First-principles data

DFT-r2SCAN predicts that Sn2Ge4Te5S [Pm] (remark: doubtful: it includes the strain energy of another functional's geometry) has a ΔH_mix relative to SnGe₂Te₃ (P21/m) and SnGe₂S₃ (P21/m) of 7.301 meV per atom.